First-principles data

| compound | system | theory | remark | result |
|---|---|---|---|---|
| gaseous YCl2(SMe) | name: dichloro(methanethiolato)yttrium | binary-encounter-Bethe (BEB) theory on Hartree-Fock orbitals with an ωB97M-V threshold | not checked against measurements; Hartree-Fock's electronic state may differ from DFT's | peak electron-impact TICS 16.7 Å²; electron impact energy at maximum σ_ion 68 eV |
| gaseous BeF2 | name: beryllium difluoride | binary-encounter-Bethe (BEB) theory on Hartree-Fock orbitals with an ωB97M-V threshold | not checked against measurements; its ionization threshold is unsure | peak electron-impact TICS 3.48 Å²; electron impact energy at maximum σ_ion 114 eV |
| gaseous SnH3Et | name: ethyltrihydridotin | binary-encounter-Bethe (BEB) theory on Hartree-Fock orbitals with an ωB97M-V threshold | not checked against measurements | peak electron-impact TICS 10.7 Å²; electron impact energy at maximum σ_ion 65 eV |
| gaseous Ta(OEt)5 | name: pentaethoxotantalum | binary-encounter-Bethe (BEB) theory on Hartree-Fock orbitals with an ωB97M-V threshold | not checked against measurements; Hartree-Fock's electronic state may differ from DFT's | peak electron-impact TICS 37.6 Å²; electron impact energy at maximum σ_ion 83 eV |
| gaseous ReO2F | name: fluorodioxorhenium | binary-encounter-Bethe (BEB) theory on Hartree-Fock orbitals with an ωB97M-V threshold | not checked against measurements; Hartree-Fock's electronic state may differ from DFT's | peak electron-impact TICS 7.33 Å²; electron impact energy at maximum σ_ion 100 eV |
| gaseous SnF4(CO) | name: carbonyltetrafluorotin | binary-encounter-Bethe (BEB) theory on Hartree-Fock orbitals with an ωB97M-V threshold | not checked against measurements; its ionization threshold is unsure | peak electron-impact TICS 8.66 Å²; electron impact energy at maximum σ_ion 115 eV |
| gaseous Hf(SH)4 | name: tetrakis(sulfanyl)hafnium | binary-encounter-Bethe (BEB) theory on Hartree-Fock orbitals with an ωB97M-V threshold | not checked against measurements; Hartree-Fock's electronic state may differ from DFT's | peak electron-impact TICS 19.3 Å²; electron impact energy at maximum σ_ion 63 eV |
| gaseous Rh(dmae) | name: (2-dimethylaminoethoxo)rhodium | binary-encounter-Bethe (BEB) theory on Hartree-Fock orbitals with an ωB97M-V threshold | not checked against measurements; Hartree-Fock's electronic state may differ from DFT's; a ground state's spin is unsure; spin-contaminated | peak electron-impact TICS 20.8 Å²; electron impact energy at maximum σ_ion 80 eV |
| gaseous OsBr4 | name: osmium tetrabromide | binary-encounter-Bethe (BEB) theory on Hartree-Fock orbitals with an ωB97M-V threshold | not checked against measurements; Hartree-Fock's electronic state may differ from DFT's; a ground state's spin is unsure | peak electron-impact TICS 20.0 Å²; electron impact energy at maximum σ_ion 65 eV |
| gaseous GeH(OH)2 | name: hydridodihydroxogermanium | binary-encounter-Bethe (BEB) theory on Hartree-Fock orbitals with an ωB97M-V threshold | not checked against measurements | peak electron-impact TICS 6.89 Å²; electron impact energy at maximum σ_ion 82 eV |
| gaseous Ru(chd) | name: (1,3-cyclohexadiene)ruthenium | binary-encounter-Bethe (BEB) theory on Hartree-Fock orbitals with an ωB97M-V threshold | not checked against measurements; Hartree-Fock's electronic state may differ from DFT's | peak electron-impact TICS 22.4 Å²; electron impact energy at maximum σ_ion 70 eV |
| gaseous Sn(OH)2 | name: dihydroxotin | binary-encounter-Bethe (BEB) theory on Hartree-Fock orbitals with an ωB97M-V threshold | not checked against measurements | peak electron-impact TICS 7.18 Å²; electron impact energy at maximum σ_ion 78 eV |
| gaseous GeHBr3 | name: tribromogermane | binary-encounter-Bethe (BEB) theory on Hartree-Fock orbitals with an ωB97M-V threshold | not checked against measurements | peak electron-impact TICS 14.7 Å²; electron impact energy at maximum σ_ion 62 eV |
| gaseous SrMe | name: methylstrontium | binary-encounter-Bethe (BEB) theory on Hartree-Fock orbitals with an ωB97M-V threshold | not checked against measurements | peak electron-impact TICS 9.85 Å²; electron impact energy at maximum σ_ion 40 eV |
| gaseous ReO2(OMe) | name: methoxodioxorhenium | binary-encounter-Bethe (BEB) theory on Hartree-Fock orbitals with an ωB97M-V threshold | not checked against measurements; Hartree-Fock's electronic state may differ from DFT's | peak electron-impact TICS 10.6 Å²; electron impact energy at maximum σ_ion 91 eV |
| gaseous SbBr | name: antimony monobromide | binary-encounter-Bethe (BEB) theory on Hartree-Fock orbitals with an ωB97M-V threshold | not checked against measurements | peak electron-impact TICS 9.26 Å²; electron impact energy at maximum σ_ion 52 eV |
| gaseous C2HF5 | name: pentafluoroethane | binary-encounter-Bethe (BEB) theory on Hartree-Fock orbitals with an ωB97M-V threshold | its ionization threshold is unsure | peak electron-impact TICS 7.67 Å² |
| gaseous BOF | name: fluorooxoboron | binary-encounter-Bethe (BEB) theory on Hartree-Fock orbitals with an ωB97M-V threshold | not checked against measurements | peak electron-impact TICS 3.76 Å²; electron impact energy at maximum σ_ion 104 eV |
| gaseous Al(NH2)3 | name: triamidoaluminium | binary-encounter-Bethe (BEB) theory on Hartree-Fock orbitals with an ωB97M-V threshold | not checked against measurements | peak electron-impact TICS 10.8 Å²; electron impact energy at maximum σ_ion 74 eV |
| gaseous TeH(NHMe) | name: hydrido(methylamido)tellurium | binary-encounter-Bethe (BEB) theory on Hartree-Fock orbitals with an ωB97M-V threshold | not checked against measurements | peak electron-impact TICS 10.6 Å²; electron impact energy at maximum σ_ion 64 eV |
| gaseous W(PF3)3 | name: tris(trifluorophosphine)tungsten | binary-encounter-Bethe (BEB) theory on Hartree-Fock orbitals with an ωB97M-V threshold | not checked against measurements; Hartree-Fock's electronic state may differ from DFT's | peak electron-impact TICS 20.6 Å²; electron impact energy at maximum σ_ion 101 eV |
| gaseous SeHI | name: hydridoiodoselenium | binary-encounter-Bethe (BEB) theory on Hartree-Fock orbitals with an ωB97M-V threshold | not checked against measurements | peak electron-impact TICS 9.93 Å²; electron impact energy at maximum σ_ion 55 eV |
| gaseous NbCl5(NH3) | name: amminepentachloroniobium | binary-encounter-Bethe (BEB) theory on Hartree-Fock orbitals with an ωB97M-V threshold | not checked against measurements; Hartree-Fock's electronic state may differ from DFT's | peak electron-impact TICS 21.4 Å²; electron impact energy at maximum σ_ion 74 eV |
| gaseous SiCl2(NMe2)2 | name: dichlorobis(dimethylamino)silane | binary-encounter-Bethe (BEB) theory on Hartree-Fock orbitals with an ωB97M-V threshold | not checked against measurements | peak electron-impact TICS 23.9 Å²; electron impact energy at maximum σ_ion 74 eV |